According to r2SCAN, Ca7Ag2Au2 (space group No. 44) has a reflectance at 450 nm of 63 %, a reflectance at 550 nm of 74 %, a reflectance at 633 nm of 75 % and a reflectance at 650 nm of 74 %.

According to r2SCAN, A15 V3Ga (space group No. 223) has a reflectance at 450 nm of 56 %, a reflectance at 550 nm of 58 %, a reflectance at 633 nm of 56 % and a reflectance at 650 nm of 55 %.

At the r2SCAN level, Ni2As3 (space group No. 167) shows a reflectance at 450 nm of 59 %, a reflectance at 550 nm of 60 %, a reflectance at 633 nm of 60 % and a reflectance at 650 nm of 61 %.

At the r2SCAN level, ScMgPd2Al2 (space group No. 164) shows a reflectance at 450 nm of 46 %, a reflectance at 550 nm of 45 %, a reflectance at 633 nm of 63 % and a reflectance at 650 nm of 66 %.

According to r2SCAN, ordered Mg0.5Zn0.5Ag3 (space group No. 187) has a reflectance at 450 nm of 80 %, a reflectance at 550 nm of 92 %, a reflectance at 633 nm of 93 % and a reflectance at 650 nm of 93 %.

According to r2SCAN, ordered Zr0.5Ti0.5Al (space group No. 123) has a reflectance at 450 nm of 49 %, a reflectance at 550 nm of 49 %, a reflectance at 633 nm of 51 % and a reflectance at 650 nm of 51 %.

At the r2SCAN level, SrAg3In (space group No. 74) shows a reflectance at 450 nm of 66 %, a reflectance at 550 nm of 78 %, a reflectance at 633 nm of 78 % and a reflectance at 650 nm of 78 %.

According to r2SCAN, La3Cu2Si3 (space group No. 63) has a reflectance at 450 nm of 43 %, a reflectance at 550 nm of 46 %, a reflectance at 633 nm of 50 % and a reflectance at 650 nm of 50 %.

At the r2SCAN level, Zr6N5 (space group C2/m) shows a reflectance at 450 nm of 65 %, a reflectance at 550 nm of 69 %, a reflectance at 633 nm of 70 % and a reflectance at 650 nm of 69 %.

At the r2SCAN level, CaHf4S8 (space group No. 166) shows a reflectance at 450 nm of 31 %, a reflectance at 550 nm of 19 %, a reflectance at 633 nm of 13 % and a reflectance at 650 nm of 12 %.

At the r2SCAN level, Y10Ga3Te3 (space group No. 189) shows a reflectance at 450 nm of 41 %, a reflectance at 550 nm of 49 %, a reflectance at 633 nm of 46 % and a reflectance at 650 nm of 46 %.

According to r2SCAN, ScRuP (space group No. 62) has a reflectance at 450 nm of 47 %, a reflectance at 550 nm of 45 %, a reflectance at 633 nm of 48 % and a reflectance at 650 nm of 48 %.

At the r2SCAN level, BaSr2In (space group No. 71) shows a reflectance at 450 nm of 43 %, a reflectance at 550 nm of 50 %, a reflectance at 633 nm of 56 % and a reflectance at 650 nm of 57 %.

According to r2SCAN, Ba2MgReN4 (space group P21/m) has a reflectance at 450 nm of 19 %, a reflectance at 550 nm of 15 %, a reflectance at 633 nm of 13 % and a reflectance at 650 nm of 13 %.

At the r2SCAN level, ScNbRh6 (space group No. 187) shows a reflectance at 450 nm of 64 %, a reflectance at 550 nm of 64 %, a reflectance at 633 nm of 59 % and a reflectance at 650 nm of 58 %.

According to r2SCAN, ZnAs (space group No. 44) has a reflectance at 450 nm of 33 %, a reflectance at 550 nm of 49 %, a reflectance at 633 nm of 50 % and a reflectance at 650 nm of 50 %.